Calculated properties

3R-TaSe2 (space group R3m) | DFT (r2SCAN) | T_MFA: 331 K | Curie–Weiss temperature: 89 K | magnon bandwidth: 232 meV
monoclinic MnGeOTe (space group P21/m) | DFT (r2SCAN) | T_MFA: 383 K | Curie–Weiss temperature: -539 K
orthorhombic MnBa2P2 (space group Ibam) | DFT (r2SCAN) | T_MFA: 712 K | Curie–Weiss temperature: -828 K
Na4NiRhO6 (space group C2) | DFT (r2SCAN) | T_MFA: 181 K | magnon bandwidth: 94 meV | exchange constant A: 0.19 pJ/m